1. amorphous indium-zinc oxide (2:1 In:Zn), H atom (neighbours In at 1.87 Å (which has 5 O), In at 1.94 Å (5 O); nearest O at 2.45 and 2.67 Å) at an O vacancy holding two H (charge +2; as one H on metal and a hydroxyl; the missing O was bonded to 4 In; nearest metals In at 1.9 Å, In at 2.0 Å, In at 2.4 Å, In at 2.6 Å and In at 3.3 Å): LAK on r²SCAN geometries (remark: such values missed their lab check, which had only other elements; a learned potential made the glass; includes a lasting rearrangement of the glass) ²H quadrupole coupling constant C_Q 0.064 MHz, EFG tensor asymmetry 0.14